bare TiN(100), surface Ti atom (bonded to 5 N, and to Cl of the adsorbate; 0.1 Å below the adsorbate-free surface's top heavy atom; one of 3 alike) beside the adsorbed product of the step AlCl3 → AlCl2* + Cl*, coverage 0.86 per nm² | RPBE ΔSCF on r²SCAN+rVV10 geometries (remark: its lab check passed, but had no case like this; its calibration, in a metal, may not carry over; the product may have lower forms) | core-level Ti 2p3/2 binding energy (from the Fermi level, calibrated to one measured line): 454.89 eV
SiO$_2$(101) (α-cristobalite, 4.9 single silanols/nm²), band of the O-H stretch of weakly hydrogen-bonded OH bonded to Si (the higher in wavenumber of 2 such; 3 modes per cell) at the reacting site before the step O-H* + RuCpEt(CO)2 → O-Ru(C5H5)(CO)2* + C2H6, A$_{cell}$ = 1.6 nm² | PBEsol (remark: not checked against measurements; rough, from few k-points) | infrared intensity (per cell, summed over both in-plane directions): 1200 km/mol
HfZrO$_4$ (space group Pc), tungsten–silicon defect pair (WHf–SiHf), ordered alloy, lowest-energy configuration for each charge state | r2SCAN (remark: not checked against measurements) | lowest principal value of the elastic dipole (positive if it expands the crystal) (charge +2, Fermi level at the valence band top): -18.7 eV | middle principal value of the elastic dipole (positive if it expands the crystal) (charge +2, Fermi level at the valence band top): -6.5 eV | highest principal value of the elastic dipole (positive if it expands the crystal) (charge +2, Fermi level at the valence band top): 7.7 eV
thermal ALD of TiSi2 on Si-terminated C49-TiSi2(021) (axes a < c < b) from TiI4, then SiH3CH3, doses: 10 Pa for 2 s then 100 Pa for 10 s, with 5 s purges | a mean-field microkinetic model on r²SCAN+rVV10//rev-vdW-DF2 (worse than guessing on published processes) (remark: this model missed its lab check; saturation is unsure, as dense layers rebuild the surface; no growth of TiSi2, with solid SiC favoured; that may be false, as this functional puts deposition too far uphill) | net Si growth per cycle (200 °C): 0.00 atoms/nm² | net Ti growth per cycle (200 °C): 0.00 atoms/nm²
an Al vacancy near the interface of Si3N4 on the polar faces of Al0.25Ga0.75N, 3.9 Å into the Al0.25Ga0.75N from interface 2, the N face, (000-1), of Al0.25Ga0.75N against Si3N4, at a site bonded to 4 N | HSE06 (remark: one site in one model) | net spin moment (charge state +1): 4 μB | shortest distance across the vacancy, N-N (charge state +1): 3.55 Å | largest Hirshfeld spin of one atom, on N (charge state +1): 0.74 μB
amorphous In-Zn oxide (In:Zn = 1:5), Zn atom (bonded to 4 O; 3.45 Å from the defect) at interstitial H (charge +1; as a hydroxyl; nearest metals Zn at 2.3 Å, Zn at 2.4 Å, Zn at 2.6 Å, Zn at 2.7 Å and Zn at 2.8 Å) | LAK on r²SCAN geometries (remark: such values missed their lab check; a learned potential made the glass; includes a lasting rearrangement of the glass) | quadrupole coupling C_Q of ⁶⁷Zn: 13.9 MHz
GaN in the flat-layer P6_3/mmc-type hexagonal structure (planarity imposed), with Zn on 16.7% and Hf on 16.7% of cation sites, in-plane cell vectors of the wurtzite phase's (0001) plane scaled by -2% biaxial strain, one special quasi-random Ga$_{32}$Zn$_8$Hf$_8$N$_{48}$ cell | r²SCAN+rVV10 | effective coordination number of N: 3.1 | mean bond length of N: 1.870 Å
H atom adsorbed on Ru–Si-terminated CsCl-structured RuSi(110) bearing 7.2 Cl/nm², lateral cell area: 0.97 nm² | rev-vdW-DF2 (remark: this method missed its lab check on clean surfaces) | formation energy (against H2(g)): -0.05 eV | change in adsorption energy from the clean surface (positive if weaker): 0.18 eV
diamond (C), substitutional palladium (PdC), charge 0, spin 1, about C3v symmetry, nucleus: C with 4 C at 1.52 to 1.55 Å, 3.87 Å from the atom with the most spin, mean of 3 alike | r²SCAN on HSE06 geometries (remark: in a test radical the isotropic part was over 25% off the all-electron value) | isotropic ¹³C hyperfine coupling a: 11.2 MHz | axial ¹³C hyperfine coupling b (A∥ = a + 2b): 1.26 MHz
amorphous Ga-Zn-O with Ga:Zn = 1:1, O atom (bonded to 2 Ga and 1 Zn; 2.76 Å from the defect) at an O vacancy holding one H (charge +1; as H on metal; the missing O was bonded to 2 Ga and 1 Zn; nearest metals Ga at 1.8 Å, Ga at 2.7 Å, Zn at 3.0 Å, Zn at 3.5 Å and Ga at 3.6 Å) | LAK on r²SCAN geometries (remark: such values missed their lab check; a learned potential made the glass) | quadrupole coupling C_Q of ¹⁷O: 4.63 MHz
diffusion of the Si self-interstitial along the (103)[010] symmetric tilt grain boundary in C11b MoSi2 | PBEsol (remark: not checked against measurements) | migration barrier in the easiest direction minus the bulk's, plus the segregation energy: -0.14 eV
bare Fe(100), recoil ejection of Fe from the surface, kick along the outward normal to the Fe atom, which has 9 Fe-Fe bonds to the surface and is outermost, 0.65 nm² cell at 0 K, one trajectory after a recoil of 5.865 eV | r²SCAN molecular dynamics | rise of the Fe (at 137.11 fs): 3.57 Å | rise of the Fe (at 170.74 fs): 4.01 Å
interstitial-type F defect near the boundary of non-crystalline HfO$_2$ on non-crystalline InGaZn$_4$O$_7$, 0.4 Å deep in the amorphous InGaZn$_4$O$_7$ measured from interface #2, number of Hf bonds 2 for charge +1 e and 1 for charge -1 e | HISS (remark: one site in one model; includes a wider rearrangement of the stack; involves a charge at which the stack's own anions bond to each other; the defect moves or rebonds away from this site; not converged with the cell's size; its depth differs with its charge; the same calculation in HSE06 missed its lab check) | effective correlation energy U (charge 0): -1.85 eV
NO adsorbed on the Mo(110) surface precovered with 8.9 × 10^14 Cl atoms/cm², lateral cell area: 1.12 nm² | rev-vdW-DF2 (remark: this method missed its lab check on clean surfaces) | adsorption energy (negative if bound): -2.30 eV | change in adsorption energy from the clean surface (positive if weaker): 1.53 eV
bare Ta(110) surface, surface Ta atom (bonded to 10 Ta, and to 2 F and S of the adsorbate; 0.1 Å above the adsorbate-free surface's top heavy atom) beside reacted SF6 (split into FS (on Ta) and 5 × F (on Ta)), coverage = 0.81/nm2 | r²SCAN on r²SCAN+rVV10 geometries (remark: other products may be lower) | Bader charge of Ta (ground state): 0.65 e | Bader charge of Ta (with the core hole, counting its charge): -0.01 e
the aqueous cleavage of the Si-Ge bond of Si(GeH3)(OH)2-GeH3 (a cluster model of SiGe) by OH⁻, 2 further explicit waters, etchant at 1 mol/L, associative path | r²SCAN-D4/SMD//B3LYP-D4 (remark: this method missed its lab check; in ωB97M-V/SMD it lies below a neighboring minimum, so is no barrier from that side) | Gibbs energy of the second transition state relative to the separated reactants (Si-Ge breaks, 25 °C): -10.8 kJ/mol
cubic Sc$_2$O$_3$ (space group Ia$\bar{3}$), scandium-site molybdenum (MoSc), Wyckoff 8a site, 6-fold coordinated by O, mean neighbour distance 2.12 Å | DD-RSH-CAM | distance from the Mo atom to its nearest neighbour, O (charge -2): 2.20 Å | displacement of the Mo atom from the lattice site (charge -2): 0.21 Å
dissociation of adsorbed SiH$_2$N(CH$_3$)$_2$ into adsorbed SiHN(CH$_3$)$_2$ and H on the Co/Si-terminated CoSi$_2$(110) surface | optB88-vdW//rev-vdW-DF2 (remark: the same calculation in rev-vdW-DF2 missed its lab check) | activation barrier from the adsorbed reactant: 0.15 eV
elementary step RhCl3* → RhCl2* + Cl* on RhAl(110) (Al/Rh termination) precovered with 5.9 Cl nm⁻², A = 1.01 nm² | rev-vdW-DF2 (remark: the saddle has no imaginary mode on a rigid slab) | Rh-Cl distance in the transition state (breaking bond): 2.74 Å | net Bader charge on the adsorbate in the transition state: -1.50 e | zero-point correction to the forward barrier: -0.01 eV
CoCp2 adsorbed on Si(100)-(2×1), with one NH2 and one H on each dimer, and every NH2 on the same side of the row, coverage 0.85 per nm², intact | r²SCAN+rVV10 | deformation energy of the surface: 0.07 eV | deformation energy of the adsorbate: 0.01 eV | interaction energy of the deformed adsorbate and surface: -0.71 eV | nonlocal dispersion term of the adsorption energy: -0.40 eV
Be-doped rock-salt SrO (1 Be replacing Sr in 16 formula units), fully optimized at 0 GPa, space group R3m, pseudocubic axes chosen so that a ≤ b ≤ c | PBEsol (remark: the same calculation in PBEsol on the r2SCAN+rVV10 structure missed its lab check) | optical permittivity along a: 3.79 | optical permittivity along b: 3.79 | optical permittivity along c: 3.79
O vacancy near the o-HfO$_2$(100)/a-SiO$_2$ interface, site 0.4 Å deep in the orthorhombic HfO$_2$ layer from interface 2, bound to 2 Hf atoms | HSE06 (remark: one site in one model; a metastable level; this method missed its lab check) | transition level above valence band of amorphous SiO2 (+1/0): 5.00 eV | transition level below conduction band of amorphous SiO2 (+1/0): 2.47 eV | transition level above valence band of orthorhombic HfO2 (0/-1): 5.42 eV | transition level below conduction band of orthorhombic HfO2 (0/-1): 0.61 eV | transition level above valence band of amorphous SiO2 (0/-1): 5.84 eV | transition level below conduction band of amorphous SiO2 (0/-1): 1.63 eV
HfAu$_3$ (space group Pmmn), with lattice parameters ordered a < b | r²SCAN + spin-orbit coupling + Boltzmann transport (remark: the same calculation in r2SCAN missed its lab check) | phonon-limited resistivity at 295 K (along a): 24.2 μΩ cm | phonon-limited resistivity at 295 K (along b): 16.9 μΩ cm | phonon-limited resistivity at 295 K (along c): 38.8 μΩ cm | phonon-limited resistivity at 295 K (averaged over directions): 23.8 μΩ cm
Si$_3$H$_8$(a) → SiH$_3$SiH$_2$(a) + SiH$_3$(a) on Si-terminated NbSi$_2$(10$\bar{1}$2) with 7.8 adsorbed CH$_3$O per nm², lateral cell area: 1.53 nm² | harmonic transition-state theory on rev-vdW-DF2 (remark: this method missed its lab check on clean surfaces' barriers; the surface itself rearranges; an adsorbed state may be short-lived; the layer rearranges into a higher form than its reference, and a lower one may exist; only an estimate, as no saddle converged) | log10 of the backward rate constant in s⁻¹ (300 °C, per site at unit coverages): 2.5